Calculated properties

CH3CH2OH adsorbed on Ir(111) precovered with 1.9 hfac per nm², 1.61 nm² cell, hfac: hexafluoroacetylacetonate / RPBE//rev-vdW-DF2 (remark: the same calculation in rev-vdW-DF2 missed its lab check on clean surfaces) / surface binding energy of the adsorbate, Eb (negative if bound) 0.43 eV